First-principles data

[DFT (r2SCAN)] zinc-blende GeSi (F-43m), Sc on Si's site (remark: this charge state isn't settled): minimum Sc–Ge interatomic distance in charge state 0 = 2.57 Å, scandium displacement from the lattice site in the 0 charge state = 0.59 Å, minimum Sc–Ge interatomic distance in charge state -1 = 2.54 Å, scandium displacement from the lattice site in the -1 charge state = 0.26 Å